formula & symmetry & system & method & vacuum work function [eV] \\
\hline
Ir4Ge5 & P-4c2 & (104) surface, ending in Ge over Ge and Ge & r²SCAN & 4.78 \\